an intermediate of the gas-phase ligand exchange Rh(CH2CHCH2)3 + BCl3 → Rh(CH2CHCH2)2Cl + BCl2CH2CHCH2, singlet, with both the old and the new bonds; ωB97X-D3(BJ); Rh-C distance (bond that the reaction breaks): 2.33 Å; Rh-C Mayer bond order (bond that the reaction breaks): 0.83; B-Cl distance (bond that the reaction breaks): 1.97 Å; B-Cl Mayer bond order (bond that the reaction breaks): 0.75; Rh-Cl distance (bond that the reaction forms): 2.46 Å; Rh-Cl Mayer bond order (bond that the reaction forms): 0.53
the gas-phase protolysis Rh(CH2CHCH2)3 + CH3OH → Rh(CH2CHCH2)2(CH3O) + CH3CHCH2; ωB97X-D3(BJ); Rh-C distance (reacting bond in the first reactant): 2.13 Å; Rh-C Mayer bond order (reacting bond in the first reactant): 1.77; Hirshfeld charge on the Rh in the first reactant: 0.39 e; H-O distance (reacting bond in the second reactant): 0.96 Å; H-O Mayer bond order (reacting bond in the second reactant): 0.98
product complex (PC) for the ligand exchange Rh(CH2CHCH2)3(g) + AlCl3(g) → Rh(CH2CHCH2)2Cl(g) + Al(CH2CHCH2)Cl2(g), multiplicity: singlet; ωB97X-D3(BJ); Rh-C distance (bond that the reaction breaks): 4.63 Å; Rh-C Mayer bond order (bond that the reaction breaks): 0.00; Al-Cl distance (bond that the reaction breaks): 2.22 Å; Al-Cl Mayer bond order (bond that the reaction breaks): 0.74; Rh-Cl distance (bond that the reaction forms): 2.51 Å; Rh-Cl Mayer bond order (bond that the reaction forms): 0.43
the reactant complex of the gas-phase ligand exchange RhCp(CO)2 + AlCl3 → RhCl(CO)2 + AlCpCl2, singlet; ωB97X-D3(BJ); Rh-C distance (bond that the reaction breaks): 2.20 Å; Rh-C Mayer bond order (bond that the reaction breaks): 1.98; Al-Cl distance (bond that the reaction breaks): 2.13 Å; Al-Cl Mayer bond order (bond that the reaction breaks): 1.10; Rh-Cl distance (bond that the reaction forms): 3.69 Å; Rh-Cl Mayer bond order (bond that the reaction forms): 0.03
gaseous RhMeCl, name: chloro(methyl)rhodium; ωB97X-D3(BJ); Rh-C distance: 1.967 Å; Rh-Cl distance: 2.219 Å; C-Rh-Cl angle: 101 degrees
the gas-phase protolysis RhCp(CO)2 + HCOOH → Rh(HCOO)(CO)2 + CpH; ωB97X-D3(BJ); Rh-C distance (reacting bond in the first reactant): 2.23 Å; Rh-C Mayer bond order (reacting bond in the first reactant): 1.68; Hirshfeld charge on the Rh in the first reactant: 0.21 e; H-O distance (reacting bond in the second reactant): 0.97 Å; H-O Mayer bond order (reacting bond in the second reactant): 0.95
product complex (PC) for the ligand exchange Rh(CH2CHCH2)3(g) + AlI3(g) → Rh(CH2CHCH2)2I(g) + Al(CH2CHCH2)I2(g), multiplicity: singlet; ωB97X-D3(BJ); Rh-C distance (bond that the reaction breaks): 5.18 Å; Rh-C Mayer bond order (bond that the reaction breaks): 0.00; Al-I distance (bond that the reaction breaks): 2.58 Å; Al-I Mayer bond order (bond that the reaction breaks): 0.72; Rh-I distance (bond that the reaction forms): 2.74 Å; Rh-I Mayer bond order (bond that the reaction forms): 0.54
product complex of the gas-phase protolysis Rh(CH2CHCH2)3 + HN(CH3)2 → Rh(CH2CHCH2)2(N(CH3)2) + CH3CHCH2, multiplicity: singlet; ωB97X-D3(BJ); Rh-C distance (bond that the reaction breaks): 2.27 Å; Rh-C Mayer bond order (bond that the reaction breaks): 0.92; H-N distance (bond that the reaction breaks): 3.12 Å; H-N Mayer bond order (bond that the reaction breaks): 0.00; Rh-N distance (bond that the reaction forms): 2.09 Å; Rh-N Mayer bond order (bond that the reaction forms): 0.58
the reactant complex of the gas-phase ligand exchange Rh(MeCp)(chd) + AlH3 → RhH(chd) + AlH2(MeCp), singlet; chd: 1,3-cyclohexadiene; ωB97X-D3(BJ); Rh-C distance (bond that the reaction breaks): 2.20 Å; Rh-C Mayer bond order (bond that the reaction breaks): 1.91; Al-H distance (bond that the reaction breaks): 1.60 Å; Al-H Mayer bond order (bond that the reaction breaks): 0.93; Rh-H distance (bond that the reaction forms): 3.41 Å; Rh-H Mayer bond order (bond that the reaction forms): 0.03